DFT results

Nb2Ni8TlBi2 (I4/mmm) by r2SCAN → ρ 9.82 g/cm³, E$_{coh}$ 4.51 eV per atom, D(E$_{F}$) 0.443 per eV per atom
orthorhombic S$_{3}$ScSeSiTl (P2$_{1}$2$_{1}$2$_{1}$) by r2SCAN → mean atomic volume 24.1 Å^3/atom